First-principles data

According to r2SCAN ΔSCF on r2SCAN+rVV10 geometries, a surface Cu atom (bonded to 9 Cu, and to O of the adsorbate; level with the adsorbate-free surface's top heavy atom; one of 6 alike) beside reacted HO2 (split into OH (on Cu) and O (on Cu)) on adsorbate-free Cu(111) (coverage 1.14 per nm²) (remark: other products may be lower) has a core-level Cu 2p3/2 binding energy (from the Fermi level, calibrated to one measured line) of 932.42 eV, a core-level Cu 2p3/2 binding-energy shift (relative to the substrate's own line) of -0.38 eV, an initial-state part of the Cu 2p3/2 shift (relative to the substrate's own line) of -0.39 eV and a final-state (screening) part of the Cu 2p3/2 shift (relative to the substrate's own line) of 0.01 eV.